WC gives a 2D form of Cd2ZnCl6 (strained +2.4% along both in-plane axes) a calculated bandgap energy of 4.16 eV.

When Si0.5Ge0.5 (alloy, amorphous) is measured, the optical gap is 1.43 eV (film, hydrogenated a-Si,Ge:H, about 50 at.% Ge, magnetron sputtered, Tauc plot). GW (G0W0@PBEsol) gives wurtzite SiGe [P63mc] (at 2 GPa) a calculated bandgap energy of 0.84 eV.

HSE06@PBE predicts that Al3Ta3N8 [Pm, no. 6] ((001) in-plane biaxial strain of +0.75%) has a calculated bandgap energy of 3.30 eV.

HSEsol predicts that Ag2InScO4 [P-3m1, no. 164] ((0001) in-plane biaxial strain of -1%) has a calculated bandgap energy of 2.14 eV.

GGA-PBE predicts that BaPbHf2O6 [P4/mmm, no. 123] (5 GPa) has a calculated bandgap energy of 3.56 eV.

GGA-PBE predicts that BaSr2Sn3O6 [C2, no. 5] ((001) in-plane biaxial strain of -1.2%) has a calculated bandgap energy of 0.23 eV.

GGA-PBE predicts that YAlO3 [I4/mcm, no. 140] has a calculated bandgap energy of 3.72 eV.

GGA-PBE predicts that Ca2CdGeO5 [Pmm2, no. 25] (under +1.5% shear between [100] and [001]) has a calculated bandgap energy of 1.84 eV.

GGA-PBEsol predicts that Hf2ZrCN2 [P-3m1, no. 164] ([0001] axis strained by +3%, remaining dimensions unchanged) has a calculated bandgap energy of 0.00 eV.

GGA-PBE predicts that MgZn5O6 [Cm, no. 8] ((001) in-plane biaxial strain of -1.2%) has a calculated bandgap energy of 1.05 eV.

PBE0 predicts that In6P3As2Sb [P3m1] (-1.5% biaxial strain in the (0001) plane) has a calculated bandgap energy of 0.46 eV.

GGA-PBEsol gives Ga3AlP3As [R3m] (-4.5% biaxial strain in the (11-20) plane) a calculated bandgap energy of 0.35 eV.